When Ga on Si's site near the interface of SiO2 on the polar faces of GaN (5.9 Å into the amorphous SiO2 from interface 1, the Ga face, (0001), of GaN against SiO2, at a site bonded to 4 O) is calculated with TASK (remark: one site in one model; one charge is only metastable; the same calculation in HSE06 missed its lab check), the transition level above valence band of GaN (0/-1) is -0.34 eV.
When nitrogen vacancy near the Al2SiO5/GaN(0001) interface (depth 1.5 Å in GaN, interface 1 = Ga-polar (0001) GaN meeting Al2SiO5, 4 Ga nearest neighbours) is calculated with DFT-r2SCAN (remark: one site in one model; the defect moves or rebonds away from this site; includes a wider rearrangement of the stack; not converged with the cell's size; the same calculation in HSE06 missed its lab check), the transition level above valence band of GaN (+3/+1) is 1.80 eV.
We ran DFT-r2SCAN on F on N's site with added H near the interface of Si3N4 on the polar faces of GaN (1.2 Å deep in GaN, interface 1, Ga-face (0001) GaN/Si3N4) (remark: one site in one model; its depth differs with its charge; the same calculation in HSE06 missed its lab check) and found that its transition level above valence band of GaN (+3/+1) is 1.50 eV.
We ran DFT-HSE06 on the Ga vacancy plus 2 H near the interface of Al2O3 on GaN(0001) (3.4 Å deep in GaN, interface 1, Ga-face (0001) GaN/Al2O3) (remark: one site in one model; a metastable level; includes a wider rearrangement of the stack; this method missed its lab check) and found that its transition level above valence band of GaN (+4/+3) is 0.36 eV, its transition level above valence band of GaN (+2/+1) is 1.78 eV and its transition level above valence band of GaN (+1/0) is 0.89 eV.